Simulation summary

Task: estimate the r2SCAN meta-GGA result for In2GaAlO6 (space group P-6m2).
Answer: theoretical minimum direct band gap 2.480 eV